formula & theory & remark & W_sep [J m-2] \\
\hline
Pnma SrNbO3(010) on P4mm PbTiO3(100) & r²SCAN+rVV10 & this method failed a lab check: work of separation & 3.17 \\